third transition state in the aqueous cleavage of the Si-Si bond of SiH(OSiH3)2-SiH3 (a cluster model of silicon's native oxide) by HF, 3 further explicit waters, etchant at 1 mol/L, associative path; at this point: 2 H transfers
functional: ωB97M-V/SMD//B3LYP-D4
IAO charge on the central Si atom: 1.74 e
IAO-derived partial atomic charge on the Si being displaced: -0.24 e

second intermediate in the aqueous cleavage of the Si-H bond of Si(GeH3)2(OH)-H (a cluster model of SiGe) by OH⁻, 3 further explicit waters, etchant at 1 mol/L, associative path; at this point: with the bond broken and a new group on the center
functional: ωB97M-V/SMD//B3LYP-D4
IAO charge on the central Si atom: 1.13 e
IAO-derived partial atomic charge on the H being displaced: -0.53 e